{"formula": "AsRhV(100)", "sg": "No. 62", "case": "thickness t = 12.1 Å", "xc": "DFT-PBEsol", "remark": "doubtful", "workfunction [eV]": 4.11}
{"formula": "L12 Ni₃Pt(311)", "sg": "No. 221", "case": "thickness t = 5.4 Å", "xc": "DFT-HSE06", "magnetic moment [μB/atom]": 0.85}
{"formula": "Sc3InAl4N8", "sg": "Pm", "case": "neutral Al vacancy (site 3 of 4), 48-atom cell", "xc": "r²SCAN+rVV10", "total spin moment per cell [Bohr magnetons]": 3, "maximum local spin moment [Bohr magnetons]": 0.568}
{"formula": "CoFe₂MnNi₂", "sg": "No. 99", "xc": "DFT-HSE06", "DOS near E_F (about ±0.2 eV) [states/eV per atom]": 0.402, "near-E_F spin polarization [%]": -51.41, "maximum local spin moment [Bohr magnetons]": 3.679}
{"formula": "chalcopyrite CuInS2", "sg": "I-42d", "xc": "TPSS", "computed E_LUMO − E_HOMO [eV]": 0.134}
{"formula": "Ni₂Sn₃", "sg": "No. 194", "case": "neutral missing nickel atom, supercell size: 30 atoms, chemical potential limit: Sn-rich", "xc": "DFT-PBEsol", "defect formation enthalpy ΔH_f [eV]": 0.40}
{"formula": "BaCuAs", "sg": "I41md", "case": "(100) surface, 8.8 Å film", "xc": "rev-vdW-DF2", "computed band-gap energy [eV]": 0.00}
{"formula": "ordered Al₀.₅Ga₀.₅Se", "sg": "No. 8", "xc": "DD-RSH-CAM", "computed band-gap energy [eV]": 2.32}
{"formula": "Co2Ga2Ge", "sg": "P-3m1", "case": "(10-10) surface, 13.7 Å film", "xc": "DFT-r2SCAN", "surface energy [J/m^2]": 1.88}
{"formula": "Cd2Zn3S2Te3", "sg": "R3m", "case": "neutral Zn interstitial, 30-atom cell, from the pure elements", "xc": "PBEsol+D3", "remark": "doubtful: it includes the strain energy of another functional's geometry", "defect formation enthalpy ΔH_f [eV]": 1.12}
{"formula": "NSb₂Sr₄", "sg": "No. 139", "xc": "PET-OMat-S (machine-learned potential)", "V/N [Å³/atom]": 31.8}
{"formula": "SeTe₂", "sg": "No. 186", "case": "nanosheet, 2 monolayers", "xc": "r²SCAN+D3(BJ)", "mean nearest-neighbour distance [Å]": 2.892, "vertical distance between the top and bottom atoms [Å]": 9.844, "mean interlayer d-spacing [Å]": 6.383}
{"formula": "Ag₃Au₁₂Zn", "sg": "No. 123", "xc": "DFT-r2SCAN", "DOS near E_F (about ±0.4 eV) [states/eV per atom]": 0.274}
{"formula": "AlPt₅(110)", "sg": "No. 123", "case": "thickness t = 3.9 Å", "xc": "DFT-r2SCAN", "surface energy [J/m^2]": 1.96}
{"formula": "cobalt aluminide(001)", "sg": "No. 198", "case": "thickness t = 4.5 Å", "xc": "DFT (LDA)", "computed band-gap energy [eV]": 0.00, "observed": "bulk CoAl (Pm-3m): band gap 0 eV (metallic, no gap)"}
{"formula": "LiLa2FeO6", "sg": "R-3", "case": "Ir substituting for Fe, 1 in 4", "xc": "r²SCAN+rVV10", "remark": "not the ground state", "substitutional energy [eV]": 2.30}
{"formula": "Au₂Nb", "sg": "No. 191", "case": "cobalt-for-gold substitution, substitution level 1/18", "xc": "TPSS", "DOS near E_F (about ±0.4 eV) [states/eV per atom]": 0.397}
{"formula": "BiCsGaH", "sg": "No. 156", "xc": "DFT-PBEsol", "C44 [GPa]": 13.00, "polycrystalline Poisson's ratio ν (Hill average)": 0.265, "longitudinal sound velocity v_l (polycrystalline) [km/s]": 2.616, "transverse wave speed c_T in a polycrystalline solid [km/s]": 1.480, "θ_D^el [K]": 159.5}
{"formula": "CrFe₅Pd₂", "sg": "No. 139", "xc": "DFT-PBEsol", "remark": "doubtful", "V/N [Å³/atom]": 11.8}
{"formula": "hexagonal chromium disilicide", "case": "tellurium-for-chromium substitution, x_Te = 4.17%", "xc": "r²SCAN0+SOC", "remark": "doubtful", "computed maximum gap around the Fermi energy [eV]": 1.276, "computed E_LUMO − E_HOMO [eV]": 1.276, "observed": "undoped CrSi2 (C40, P6222): band gap 0.35 eV (thermal gap, resistivity and Hall effect)"}
{"formula": "FeGaNbNi(100)", "sg": "No. 119", "case": "thickness t = 7.7 Å", "xc": "r²SCAN+rVV10", "surface energy [J/m^2]": 2.77}
{"formula": "Ni5SnAs2", "case": "(001) film, about 11 Å thick (on the ordered crystal's own axes), with Bi for the outermost As", "xc": "DFT-PBEsol", "DOS near E_F (about ±0.2 eV) [states/eV per atom]": 0.626}
{"formula": "As₃Li₄PSr₄", "sg": "No. 6", "xc": "mTASK", "effective mass of electrons [m0]": 0.53}
{"formula": "Br₄OsY₄", "sg": "No. 15", "case": "rhenium-for-osmium substitution, substitution level 1/4", "xc": "DFT-PBEsol", "substitutional energy [eV]": 0.69}